- LaTi2Ga4 (I4/mmm, #139), (100) surface plane, 10.3 Å film: r2SCAN E_surf 1.4 J m-2
- Sr5Ca (Pmmn), (010) surface, 12.5 Å film: r²SCAN+rVV10 E_surf 0.5 J m-2
- CoAsO4 (C2/m, #12): r²SCAN+D3(BJ) ΔHf -1.3 eV/atom
- Au2Ag7Ga2 (C2/m, #12), (010) surface plane, 8.0 Å film: r²SCAN+SOC (remark: doubtful: it includes the strain energy of another functional's geometry) E_surf 1.1 J m-2
- BaSr3Zr4O12 (Pm, #6), substitutional Nb on the Zr site (site 1 of 2), 1 in 8: optPBE-vdW (remark: doubtful: it includes the strain energy of another functional's geometry) substitution energy E_sub 2.8 eV
- LaNiSiN (P4/nmm, #129), (100) surface plane, 5.7 Å film: SevenNet-l3i5 (machine-learned potential) E_surf 1.1 J m-2
- NaAgN2O4 (Fdd2, #43), (100) surface plane, 5.8 Å film: r2SCAN (remark: doubtful: the cells may differ in a second way, such as a distortion that only some of them made, so their differences needn't come from the stated change) electron affinity 3.6 eV
- MgS2 (R-3m, #166), (11-20) surface plane, 7.9 Å film: r2SCAN E_surf 0.7 J m-2
- Cs2SnCl3Br (I4mm, #107): r2SCAN cell volume per atom 39 A^3/atom
- Mg3PdZn (C2/m, #12): PET-OMat-S (machine-learned potential) (remark: without LO-TO splitting) highest Γ-point phonon frequency 316 cm^-1
- NbWRu2O8 (Pmmm, #47), neutral Ru vacancy (site 2 of 2), 36-atom cell: r2SCAN DOS within ~0.4 eV of EF 0.562 states/eV per atom
- SrScPt2Zn (I-4m2, #119), (100) surface plane, 8.3 Å film: r2SCAN E_surf 1.1 J m-2
- Al2PAs (P1, #1), neutral P vacancy (site 3 of 4), 32-atom cell, from the pure elements: AM05 (remark: doubtful: it includes the strain energy of another functional's geometry) energy of formation 3.9 eV
- Cs2PbCl2I2 (I4/mmm, #139): PET-MAD-S 1.6 (machine-learned potential) cell volume per atom 44 A^3/atom
- CaAg2ZnF8 (C2/m, #12), (010) surface plane, 3.4 Å film: r²SCAN+D3(BJ) DOS within ~0.2 eV of EF 0.667 states/eV per atom
- L21 HfCo2Ga: OFR2 DOS within ~0.4 eV of EF 0.423 states/eV per atom, spin polarization near the Fermi level 70.11 %, highest spin moment of any atom 0.643 μ_B